ωB97X-D3(BJ) run on product complex of the gas-phase protolysis RhCp(CO)2 + CH3SH → Rh(CH3S)(CO)2 + CpH, in the singlet electronic state finished: rhodium–carbon distance for the bond that the reaction cleaves = 2.34 Å, Mayer bond order of the Rh–C bond broken in the reaction = 0.72, hydrogen–sulfur distance for the bond that the reaction cleaves = 4.94 Å, Mayer bond order of the H–S bond broken in the reaction = 0.00, Rh–S separation for the bond created by the reaction = 2.31 Å, Rh-S MBO (bond formed on reaction) = 0.82
ωB97X-D3(BJ) run on the gas-phase ligand exchange Rh(EtCp)(CO)2 + AlH3 → RhH(CO)2 + AlH2(EtCp) finished: length of the reacting Rh–C bond in the first reactant = 2.22 Å, Mayer bond order of the reacting Rh-C bond in the first reactant = 1.67, Hirshfeld partial charge on the Rh atom of the first reactant = 0.21 e, reacting Al-H bond distance in reactant 2 = 1.59 Å, Mayer bond order in reactant 2 of the Al–H bond involved in the reaction = 0.95, net atomic charge of Al in the second reactant from Hirshfeld analysis = 0.49 e
ωB97X-D3(BJ) run on (MeCp)Rh(chd) + HCOOH gas-phase protolysis to Rh(HCOO)(chd) + MeCpH, MeCpH: 1-methylcyclopentadiene, chd: 1,3-cyclohexadiene finished: length of the reacting Rh–C bond in the first reactant = 2.20 Å, Mayer bond order of the reacting Rh-C bond in the first reactant = 1.85, Hirshfeld partial charge on the Rh atom of the first reactant = 0.33 e, reacting H-O bond distance in reactant 2 = 0.97 Å, Mayer bond order in reactant 2 of the H–O bond involved in the reaction = 0.95
ωB97X-D3(BJ) run on the gas-phase ligand exchange Rh(EtCp)(cod) + Al(CH3)3 → Rh(CH3)(cod) + Al(EtCp)(CH3)2, cod: 1,5-cyclooctadiene finished: length of the reacting Rh–C bond in the first reactant = 2.21 Å, Mayer bond order of the reacting Rh-C bond in the first reactant = 1.80, Hirshfeld partial charge on the Rh atom of the first reactant = 0.35 e, reacting Al-C bond distance in reactant 2 = 1.96 Å, Mayer bond order in reactant 2 of the Al–C bond involved in the reaction = 1.05, net atomic charge of Al in the second reactant from Hirshfeld analysis = 0.59 e